First-principles data

Formula; System; Theory; Remark; Result
bare C54 TiSi2(001) surface; "reaction C2H5O* + H2O → EtOH + OH* at a full inhibitor layer of ethanol (bound by EtOH → C2H5O* + H*; 5.1 per nm²), 1.57 nm² cell"; r2SCAN+rVV10; "the reference surface relaxed to a lower form; the saddle may be that of another motion; the slab has a lower form; the surface rearranged as it relaxed"; "dTS(H–O) of the bond formed in the reaction 1.77 Å; dTS(O–H) of the bond cleaved in the reaction 0.98 Å; dTS(O–Ti) of the bond cleaved in the reaction 1.85 Å; TS imaginary frequency (lower bound) 53 cm-1; ΔZPE‡ relative to the separated reactants 0.08 eV"
clean Mo(110); "reaction [C5H14NSi]* + Si(OH)(OtBu)3 → OH* + [C5H14NSi]Si(OtBu)3* (Si(OH)(OtBu)3 = tris(tert-butoxy)(hydroxy)silane) at a full inhibitor layer of (dimethylamino)trimethylsilane (bound by SiMe3(NMe2) → SiC5H14N* + ½ H2; 2.0 per nm²), 1.54 nm² cell"; r2SCAN+rVV10; "not checked against measurements; from a constrained structure, not a true saddle"; "ΔETS (vs. separated reactants) 3.07 eV; activation barrier relative to the adsorbed state 3.82 eV"
hydroxylated monoclinic HfO2(-111), with 2.3 terminal OH and 2.3 bridging OH per nm²; Mo(CO)6 adsorbed, 1.31 nm² cell; transition-state theory on r2SCAN+rVV10; not checked against measurements; "Arrhenius Ea for molecular desorption at 250 °C 0.83 eV; log10 of the frequency factor for molecular desorption in s⁻¹ at 250 °C 17.6; log10[k_des,mol (s⁻¹)] at 150 °C 7.7; log10[k_des,mol (s⁻¹)] at 250 °C 9.6; log10[k_des,mol (s⁻¹)] at 350 °C 10.9; log10[k_des,mol (s⁻¹)] at 450 °C 11.8"
amorphous SiO2 with 4.1×10¹⁴ OH/cm²; "(cyclopentadienyl)tris(dimethylamido)zirconium adsorbed on a full inhibitor layer of (dimethylamino)trimethylsilane (bound by SiMe3(NMe2) + H* → SiC3H9* + C2H7N; 2.8 per nm²), less one molecule per cell,, 1.45 nm² cell, gas at 10 Pa"; transition-state theory on ωB97M-V//r2SCAN+rVV10; "not checked against measurements; one patch of a glass that a learned potential made; the slab has a lower form; with estimated vibrations"; log10 θ_mol,eq (fractional, non-reactive) at 250 °C -8.0
clean Ta(110); "reaction HfCl4 → HfCl3* + Cl* at a full inhibitor layer of aniline (bound by aniline → C6H6N* + ½ H2; 2.4 per nm²), less one molecule per cell,, 1.23 nm² cell, gas at 10 Pa"; transition-state theory on rev-vdW-DF2//r2SCAN+rVV10; "not checked against measurements; the product can fall back, so it assumes a further step that takes 1 s; with estimated vibrations"; "log10 of the net rate per site in s⁻¹ at 150 °C, ignoring competing reactions -5.8; log10 of the net rate per site in s⁻¹ at 250 °C, ignoring competing reactions -4.5; log10 of the net rate per site in s⁻¹ at 350 °C, ignoring competing reactions -3.6"
OH-terminated a-WO3 (4.1 OH/nm²) as a model for tungsten native oxide; "reaction O-H* + MoO2Cl2 → O-MoO2Cl* + HCl at a full inhibitor layer of butylphosphonic acid (bound by BuPO3H2 + OH* → PC4H10O3* + H2O; 1.4 per nm²), 1.46 nm² cell"; rev-vdW-DF2//r2SCAN+rVV10; "not checked against measurements; one patch of a glass that a learned potential made"; "final-state energy with products adsorbed, relative to reactants at infinite separation -0.27 eV; reaction energy from the separated reactants to the separated products 0.14 eV"
clean Co(0001); "reaction Hf(NMe2)4 → Hf(NMe2)3* + NMe2* (Hf(NMe2)4 = tetrakis(dimethylamido)hafnium) at a full inhibitor layer of aniline (bound by aniline → C6H6N* + ½ H2; 2.0 per nm²), less one molecule per cell,, 1.47 nm² cell, gas at 10 Pa"; transition-state theory on optB88-vdW//r2SCAN+rVV10; "not checked against measurements; from a constrained structure, not a true saddle; the top may be a constrained point on the way into the layer; with estimated vibrations"; "log10 of the first-order rate constant for reaction of the adsorbed species, in s⁻¹, at 250 °C 10.5; common logarithm of the rate coefficient for the reverse process (per second) at 250 °C 8.9"
clean Cu(110); "reaction [C6H6N]* + HfCl4 → Cl* + [C6H6N]HfCl3* at a full inhibitor layer of aniline (bound by aniline → C6H6N* + ½ H2; 3.7 per nm²), 1.08 nm² cell"; optB88-vdW//r2SCAN+rVV10; not checked against measurements; final-state energy with products adsorbed, relative to reactants at infinite separation -0.67 eV
clean Ru(0001); "reaction Ru(acac)3 → C15H20O6Ru* + H* (by C-H scission; Ru(acac)3 = tris(acetylacetonato)ruthenium), 1.57 nm² cell"; rev-vdW-DF2//r2SCAN+rVV10; r2SCAN+rVV10 missed its lab check on barriers; ΔETS (vs. separated reactants) -2.89 eV
amorphous Si3N4 surface with 4.3 NH2 nm⁻² and 4.3 NH nm⁻²; "reaction [C8H17O3P]H* + Hf(NMe2)4 → [C8H17O3P]Hf(NMe2)3* + HNMe2 (Hf(NMe2)4 = tetrakis(dimethylamido)hafnium) at a full inhibitor layer of octylphosphonic acid (bound by OctPO3H2 + NH2* → PC8H18O3* + NH3; 4.3 per nm²), less one molecule per cell,, 1.16 nm² cell, gas at 10 Pa"; transition-state theory on optB88-vdW//r2SCAN+rVV10; "not checked against measurements; from a constrained structure, not a true saddle; its edge-sharing tetrahedra may be unusually reactive; one patch of a glass that a learned potential made; the reference layer relaxed to a lower form; the slab has a lower form; with estimated vibrations"; "Arrhenius activation energy at 250 °C, relative to the adsorbed state 1.14 eV; log10 of the first-order rate constant for reaction of the adsorbed species, in s⁻¹, at 250 °C -2.5; common logarithm of the rate coefficient for the reverse process (per second) at 250 °C 4.8; log10 of the reaction probability at 250 °C -13.7"
GaN(0001), with OH on three in four of the top Ga atoms and H2O on the rest; reaction Mo(CO)6 → Mo(CO)5* + CO, 1.05 nm² cell; r2SCAN+rVV10; "not checked against measurements; the polar slab has an unscreened field; the slab has a lower form"; "final-state energy with products adsorbed, relative to reactants at infinite separation 0.31 eV; reaction energy from the separated reactants to the separated products 0.50 eV; desorption energy E_des of the gas-phase product 0.19 eV"
Si(100)-(2×1) with one Si–NH2 and one Si–H per dimer and all Si–NH2 sites along the same edge of the row; reaction Ru(tmm)(CO)3 → Ru(tmm)(CO)2* + CO (Ru(tmm)(CO)3 = tricarbonyl(trimethylenemethane)ruthenium), 1.18 nm² cell; rev-vdW-DF2//r2SCAN+rVV10; not checked against measurements; "final-state energy with products adsorbed, relative to reactants at infinite separation 0.47 eV; reaction energy from the separated reactants to the separated products 0.65 eV; desorption energy E_des of the gas-phase product 0.18 eV"
(0001)-oriented wurtzite ZnO with a hydroxyl-terminated surface carrying 5.6 bridged OH groups/nm²; "reaction O-[C3H9Si]* + Hf(NMe2)4 → O-Hf(NMe2)3* + [C3H9Si]NMe2 (Hf(NMe2)4 = tetrakis(dimethylamido)hafnium) at a full inhibitor layer of (dimethylamino)trimethylsilane (bound by SiMe3(NMe2) + H* → SiC3H9* + C2H7N; 2.8 per nm²), less one molecule per cell,, 1.44 nm² cell, gas at 10 Pa"; transition-state theory on rev-vdW-DF2//r2SCAN+rVV10; "not checked against measurements; an unconfirmed saddle; the polar slab has an unscreened field; with estimated vibrations"; log10 of the first-order rate constant for reaction of the adsorbed species, in s⁻¹, at 250 °C -0.9
amorphous MoO3 with 4.1 OH per nm² (a model of molybdenum's native oxide); reaction Mo(MeCp)(CO)2(NO) → Mo(CO)2(NO)* + MeCp* (Mo(MeCp)(CO)2(NO) = dicarbonyl(methylcyclopentadienyl)(nitrosyl)molybdenum), 1.46 nm² cell; HSE06-D3(BJ)//r2SCAN+rVV10; "r2SCAN+rVV10 missed its lab check on barriers; a lower path may exist; a structure isn't fully relaxed; one patch of a glass that a learned potential made; the saddle may be that of another motion"; "activation barrier relative to the adsorbed state 2.31 eV; ΔETS (vs. separated reactants) 1.25 eV"
bare W(110); "reaction WOCl4 → WOCl3* + Cl* at a full inhibitor layer of (dimethylamino)trimethylsilane (bound by SiMe3(NMe2) → SiC5H14N* + ½ H2; 2.0 per nm²), less one molecule per cell,, 1.48 nm² cell, gas at 10 Pa"; transition-state theory on optB88-vdW//r2SCAN+rVV10; "not checked against measurements; an upper limit; with estimated vibrations"; log10 of the reaction probability at 400 °C 0.0
bare TiC(100); reaction MoOCl4 → MoCl4* + O*, 1.21 nm² cell; r2SCAN+rVV10; this method missed its lab check on barriers; "activation barrier relative to the adsorbed state 1.76 eV; ΔETS (vs. separated reactants) -2.10 eV"
clean Ir(111); "reaction [C4H9S]* + HfCl4 → Cl* + [C4H9S]HfCl3 at a full inhibitor layer of butanethiol (bound by BuSH → C4H9S* + ½ H2; 5.7 per nm²), 1.59 nm² cell, gas at 10 Pa"; transition-state theory on r2SCAN+rVV10; "not checked against measurements; with estimated vibrations"; "Arrhenius activation energy of the gaseous product's desorption step, 250 °C 1.00 eV; log10 of the prefactor of desorption of the gaseous product in s⁻¹ at 250 °C 19.4; common logarithm of k_des in s⁻¹ for the volatile product at 250 °C 9.8"
TiN(100) (clean surface); "Mo(CO)6 adsorbed on a full inhibitor layer of bis(dimethylamino)dimethylsilane (bound by SiMe2(NMe2)2 → SiC4H12N* + C2H6N*; 1.1 per nm²), 1.78 nm² cell"; transition-state theory on optB88-vdW//r2SCAN+rVV10; "not checked against measurements; with estimated vibrations"; "Arrhenius Ea for molecular desorption at 250 °C 0.72 eV; log10[k_des,mol (s⁻¹)] at 150 °C 11.1; log10[k_des,mol (s⁻¹)] at 250 °C 12.8"
disordered RuO2 on Ru(0001) with an OH density of 3.8 nm⁻² (ruthenium native-oxide model); "reaction Ru(acac)3 → C15H20O6Ru* + H* (by C-H scission; Ru(acac)3 = tris(acetylacetonato)ruthenium), 1.57 nm² cell"; optB88-vdW//r2SCAN+rVV10; "r2SCAN+rVV10 missed its lab check on barriers; its electronic state is in doubt; one patch of a glass that a learned potential made"; "activation barrier relative to the adsorbed state 1.25 eV; ΔETS (vs. separated reactants) -0.54 eV"
Cu2O(100) with 5.6 bridging OH per nm² (a model of copper's native oxide), carrying the product of O-H* + Ru(EtCp)(NC4H4) → O-Ru(EtCp)* + pyrrole; H2 adsorbed, 1.43 nm² cell, gas at 10 Pa; transition-state theory on rev-vdW-DF2//r2SCAN+rVV10; "not checked against measurements; the precursor's own reaction is doubtful"; log10 θ_mol,eq (fractional, non-reactive) at 250 °C -7.9
F-terminated amorphous Al2O3 (7.2 F nm⁻²); reaction F* + Hf(MeCp)2Me(OMe) → Me* + Hf(MeCp)2F(OMe) (Hf(MeCp)2Me(OMe) = methoxo(methyl)bis(methylcyclopentadienyl)hafnium), 2.22 nm² cell, gas at 10 Pa; transition-state theory on rev-vdW-DF2//r2SCAN+rVV10; "this method missed its lab check on sticking probabilities; a lower path may exist; an unconfirmed saddle; one patch of a glass that a learned potential made; other bonds change too; the slab has a lower form; with estimated vibrations"; "log10 of the net rate per site in s⁻¹ at 150 °C, ignoring competing reactions -5.4; log10 of the net rate per site in s⁻¹ at 250 °C, ignoring competing reactions -2.1; log10 of the net rate per site in s⁻¹ at 350 °C, ignoring competing reactions -1.5; log10 of the net rate per site in s⁻¹ at 450 °C, ignoring competing reactions -1.9"